Ca₃Hg (Pnma) | r2SCAN (remark: the magnetic order is undecided) | net magnetization: 0.0 μ_B/atom
beta-Bi₂Ti₄O₁₁ | r2SCANh | formation energy per atom: -2.8 eV per atom
Cu3SbS3 (P212121) | r2SCAN | net magnetization: 0.0 μ_B/atom
Cu₃GaO₆ (C2/m) | r2SCAN | calculated minimum direct band gap: 0.29 eV
K₂SeO₃ (P3̄) | r2SCAN+rVV10 | electron Fröhlich coupling constant α: 5.04 | large electron polaron binding energy: 200.1 meV | large-polaron mass m_pol (electrons): 5.165 m_e | hole Fröhlich coupling constant α: 7.22 | total (electronic + ionic) dielectric constant used for polaron modeling: 5.8 | mode-averaged longitudinal polar-optical phonon energy: 37 meV
Pb₂CdO₂I₂ (C2/m) | r2SCAN+rVV10 | volume per atom: 25 Å^3/atom
Li2CuGe (F-43m), (111) surface | r2SCAN+rVV10 | surface energy γ: 0.8 J m-2
WCo₂₃Rh₂₄As₂₄ (Pm) | r2SCAN | formation energy per atom: -0.2 eV per atom